| crystal | space group | system | method | remark | result |
|---|---|---|---|---|---|
| ordered Si0.5Ge0.125Sn0.375 | Cm, monoclinic | -2% uniaxial strain along [100] | PET-MAD-S 1.6 (machine-learned potential) | - | E(ε) − E(0) 2.916 meV per atom; σ (uniaxial, tension positive) -1.855 GPa |
| Heusler TiCo2Sn | Fm-3m, cubic | +2% uniaxial strain along [110] | PET-OMat-S (machine-learned potential) | - | E(ε) − E(0) 4.088 meV per atom; σ (uniaxial, tension positive) 4.666 GPa |
| wurtzite ZnO | P63mc | +2.4% uniaxial strain along [0001], other dimensions held | Tersoff (force field) | - | E(ε) − E(0) 4.596 meV per atom; σ (uniaxial, tension positive) 5.181 GPa |
| PbPt2S2Te | P-4m2, tetragonal | +1.6% biaxial strain in the (100) plane, other dimensions held | PBE | - | E(ε) − E(0) 4.445 meV per atom; mean in-plane stress (negative in compression) 1.726 GPa |
| MnFeNi2 | Pmmm, orthorhombic | +2% biaxial strain in the (100) plane, other dimensions held | MEAM (force field) | - | E(ε) − E(0) 10.97 meV per atom; mean in-plane stress (negative in compression) 7.197 GPa |
| tiemannite (HgSe) | - | +4.5% biaxial strain in the (001) plane, other dimensions held | PBE | - | E(ε) − E(0) 30.90 meV per atom; mean in-plane stress (negative in compression) 3.207 GPa |
| La2NiSnO6 | P21/c, monoclinic | +1.5% biaxial strain in the (001) plane | MACE-MPA-0 (machine-learned potential) | - | E(ε) − E(0) 3.776 meV per atom; mean in-plane stress (negative in compression) 3.002 GPa |
| Sn2GeSiO8 | Cmmm, orthorhombic | +1.5% uniaxial strain along [010], other dimensions held | rigid-ion Morse (force field) | - | E(ε) − E(0) 3.511 meV per atom; σ (uniaxial, tension positive) 7.076 GPa |
| CoZnSiO4 | Imma, orthorhombic | +2% biaxial strain in the (100) plane, other dimensions held | rigid-ion Morse (force field) | - | E(ε) − E(0) 9.835 meV per atom; mean in-plane stress (negative in compression) 7.555 GPa |
| AlOCl | Pmmn, orthorhombic | +2% uniaxial strain along [100] | r2SCAN+rVV10 | - | E(ε) − E(0) 3.330 meV per atom; σ (uniaxial, tension positive) 3.741 GPa |
| LaYAl2O6 | I-42m, tetragonal | -1.6% uniaxial strain along [100] | SevenNet-0 (machine-learned potential) | - | E(ε) − E(0) 2.166 meV per atom; σ (uniaxial, tension positive) -4.078 GPa |
| CaPd2As2 | I4/mmm | -3% biaxial strain in the (001) plane | rSCAN | doubtful | E(ε) − E(0) 13.70 meV per atom |
| HfGeSi2O8 | I-4m2, tetragonal | +1.6% biaxial strain in the (001) plane, other dimensions held | MACE-MPA-0+D3(BJ) (machine-learned potential) | - | E(ε) − E(0) 7.872 meV per atom; mean in-plane stress (negative in compression) 7.356 GPa |
| GeSb2Te4 | - | free-standing 2D crystal, +1% uniaxial strain in its plane, at right angles to a shortest lattice vector, other dimensions held | r2SCAN | - | E(ε) − E(0) 0.540 meV per atom; σ_2D (uniaxial, tensile positive) 0.889 N/m |
| Mo2SeTe3 | P3m1 | +0.5% uniaxial strain along [11-20] | rev-vdW-DF2 | - | E(ε) − E(0) 0.201 meV per atom; σ (uniaxial, tension positive) 0.622 GPa |
| SnO | - | free-standing 2D crystal, +4% uniaxial strain along a shortest lattice vector | PBE+D3(BJ) | - | E(ε) − E(0) -0.492 meV per atom; σ_2D (uniaxial, tensile positive) -0.082 N/m |
| orthorhombic NiGe | - | +2.25% shear strain between [001] and [010] | LDA | - | E(ε) − E(0) 1.906 meV per atom; tangential stress 2.085 GPa |
| InGaAsSb | Pmm2 | -0.8% biaxial strain in the (100) plane | PBEsol | - | E(ε) − E(0) 1.315 meV per atom; mean in-plane stress (negative in compression) -0.884 GPa |
| scheelite SrWO4 | I41/a, tetragonal | +3.6% uniaxial strain along [001] | PET-MAD-S 1.6 (machine-learned potential) | - | E(ε) − E(0) 4.550 meV per atom; σ (uniaxial, tension positive) 2.765 GPa |
| anatase-type ZrO2 | - | +3% uniaxial strain along [001] | r2SCAN | - | E(ε) − E(0) 4.901 meV per atom; σ (uniaxial, tension positive) 3.919 GPa |
| S | Pbam, orthorhombic | +1% uniaxial strain along [001] | LDA | doubtful | E(ε) − E(0) 1.634 meV per atom |
| Bi2S3 | R-3m, rhombohedral | -0.75% biaxial strain in the (0001) plane | r2SCAN+D4 | - | E(ε) − E(0) 1.049 meV per atom; mean in-plane stress (negative in compression) -0.799 GPa |
| Ta3Mo | P4/mmm, tetragonal | -2.25% biaxial strain in the (001) plane, other dimensions held | PET-OMAD-S (machine-learned potential) | - | E(ε) − E(0) 23.28 meV per atom; mean in-plane stress (negative in compression) -10.30 GPa |
| MoAsF | R3m, rhombohedral | +0.75% uniaxial strain along [1-100] | rVV10 | - | E(ε) − E(0) 0.412 meV per atom; σ (uniaxial, tension positive) 1.173 GPa |
| BiSb3Se2Te4 | R3m, rhombohedral | +1% biaxial strain in the (0001) plane | PBE+D3(BJ) | - | E(ε) − E(0) 1.367 meV per atom; mean in-plane stress (negative in compression) 0.718 GPa |
| layered perovskite Sr2MoO4 | - | +4.5% shear strain between [001] and [100] | PET-OMat-S (machine-learned potential) | - | E(ε) − E(0) 5.289 meV per atom; tangential stress 2.511 GPa |
| ZnSnPAs | I212121, orthorhombic | +1% biaxial strain in the (001) plane | PET-MAD-S 1.6 (machine-learned potential) | - | E(ε) − E(0) 1.481 meV per atom; mean in-plane stress (negative in compression) 0.934 GPa |
| Sc2Ge2Se2S3 | P3m1, trigonal | +1% biaxial strain in the (0001) plane, other dimensions held | PBEsol | doubtful: it includes the strain energy of another functional's geometry | E(ε) − E(0) 10.97 meV per atom |
| NaAgClBr | R3m, rhombohedral | +3% biaxial strain in the (0001) plane | r2SCAN | - | E(ε) − E(0) 5.201 meV per atom; mean in-plane stress (negative in compression) 1.212 GPa |
| Al2AsSb | R3m | -0.5% biaxial strain in the (0001) plane | PET-OMat-S+D3(BJ) (machine-learned potential) | - | E(ε) − E(0) 0.502 meV per atom; mean in-plane stress (negative in compression) -0.629 GPa |
| CuAlTi2O6 | R3, rhombohedral | +2.4% biaxial strain in the (0001) plane | rigid-ion Morse (force field) | - | E(ε) − E(0) 14.69 meV per atom; mean in-plane stress (negative in compression) 9.916 GPa |
| Mg2ZnO3 | P-3m1, trigonal | +1.5% biaxial strain in the (0001) plane | rigid-ion Morse (force field) | - | E(ε) − E(0) 4.559 meV per atom; mean in-plane stress (negative in compression) 5.074 GPa |